r2SCAN+rVV10 run on Rb2K2MgP2 in R-3m, rhombohedral, element: K finished: lowest frequency by r2SCAN with dispersion forces among the optical phonons at the zone's centre and the waves that double the cell = 22 cm⁻¹
r2SCAN+rVV10 run on NaHgAs in Pbcm, orthorhombic, element: Na finished: lowest frequency by r2SCAN with dispersion forces among the optical phonons at the zone's centre and the waves that double the cell = 13 cm⁻¹